Hf3MnRh2 (space group P4/mmm); r²SCAN; electrons per atom (filled shells, Hf 5d): 2.9; band centre from the Fermi level (filled shells, Hf 5d): -2.93 eV; electrons per atom (filled shells, Mn 3d): 6.0; band centre from the Fermi level (filled shells, Mn 3d): -1.48 eV; electrons per atom (filled shells, Rh 4d): 8.3; band centre from the Fermi level (filled shells, Rh 4d): -3.51 eV
Sc2CuAl8 (space group P4/mmm); r²SCAN; states at the Fermi level: 0.36 per eV per atom